Calculated properties

[HISS] orthorhombic Cs3VO2S2 in Imm2, (100) surface plane, 9.8 Å thick: EA = 2.02 eV
[LDA] InSbSSe2 in P3m1, sheet, 1 layer (remark: doubtful): EA = 4.54 eV
[HSE06] orthorhombic LiCaSb in Pnma, (001) surface plane, 4.1 Å thick: EA = 1.89 eV
[HSE06] monoclinic ZrTiO4 in P21, (001) surface plane, 10.2 Å thick: EA = 1.24 eV
[HISS] monoclinic InAuZrTe3 in P21/m, (010) surface plane, 4.1 Å thick: EA = 4.05 eV
[optB88-vdW] orthorhombic RbLiBr2 in Immm, (100) surface plane, 10.7 Å thick: EA = 2.34 eV
[HSE06] orthorhombic Ag2GeS3 in Imm2, (100) surface plane, 5.7 Å thick: EA = 4.12 eV
[HSE06] ZrI2, Cl at the I position (Cl_{I}) (site 1 of 2) in a sheet, 1 of 24 replaced: EA = 3.61 eV